Computed values

compound & space group & system & method & remark & result \\
\hline
ZrTiCoPd & - & (110) film, about 8 Å thick (on the ordered crystal's own axes), with Ir for the outermost Co & r²SCAN & - & D(E) averaged from about 0.2 eV below to about 0.2 eV above EF 0.786 states/eV per atom \\
orthorhombic NiTi2O5 & Cmcm & - & r²SCAN & doubtful & electron effective mass 2.10 m_0 \\
tetragonal Nb2VAu (110) & P4/mmm & thickness t = 9.1 Å & GGA-PBEsol & - & D(E) averaged from about 0.2 eV below to about 0.2 eV above EF 0.991 states/eV per atom \\
trigonal GdLa2O3 (10-10) & P-3m1 & thickness t = 9.2 Å & GGA-PBEsol & doubtful: the result may have an error that comes from the set-up or the analysis & maximum spin magnetic moment on a single atom 6.814 μ_B \\
monoclinic ordered Sc2S2.5Se0.5 (010) & C2/m & thickness t = 3.7 Å & HSE06 & - & calculated direct band gap 2.677 eV \\
BaPdP & I41md & (100) surface, 10.9 Å film & r2SCAN+SOC & - & surface energy γ 0.9 J/m^2 \\
tetragonal Cs2TlCl5 (100) & I4mm & thickness t = 7.7 Å & LDA & - & calculated direct band gap 2.573 eV \\
cubic Cu3N & Pm-3m & substitutional beryllium on the copper site (Be_Cu), 1 of 24 replaced & r²SCAN & - & cell parameter a 3.766 Å; mean dopant-site bond length (CN = 2) 1.628 Å; volume change per atom -1.808 % \\
GaAl4P2As3 & I-4m2 & - & r²SCAN & - & calculated widest gap in the density of states around EF 1.825 eV; calculated energy of the lowest unoccupied state relative to the highest occupied state 1.825 eV \\
hexagonal HfZrMoN3 & P-6m2 & - & HSEsol & - & D(E) averaged from about 0.4 eV below to about 0.4 eV above EF 0.419 states/eV per atom \\
orthorhombic Hf5Ga & Cmmm & substitutional germanium on the gallium site (Ge_Ga), 1 of 6 replaced & GGA-PBEsol & - & D(E) averaged from about 0.4 eV below to about 0.4 eV above EF 0.997 states/eV per atom \\
tetragonal VCr2Mn3 & P4/mmm & substitutional cobalt on the chromium site (Co_Cr), 1 of 8 replaced & r²SCAN & doubtful: the cells may be in different spin or electronic states, so their differences needn't come from the stated change & ΔE_sub -8.1 eV \\
L10 TiAl & - & substitutional iron on the aluminum site (Fe_Al), Fe doping level: 12.5% & r2SCAN+rVV10 & doubtful: the cells may be in different spin or electronic states, so their differences needn't come from the stated change & D(E) averaged from about 0.4 eV below to about 0.4 eV above EF 0.662 states/eV per atom \\
rhombohedral AgCu8Se6 & R-3 & substitutional tellurium on the selenium site (Te_Se), 1 of 12 replaced & MACE-MPA-0 (machine-learned potential) & doubtful: the cells may differ in a second way, such as a distortion that only some of them made, so their differences needn't come from the stated change & ΔE_sub 0.0 eV \\
tetragonal ScZr4In5 (110) & P4/mmm & thickness t = 8.8 Å & LDA & - & E_vac − EF 4.1 eV \\
monoclinic Hf3Cu6Ga5 & C2/m & - & GGA-PBEsol & - & D(E) averaged from about 0.4 eV below to about 0.4 eV above EF 0.407 states/eV per atom \\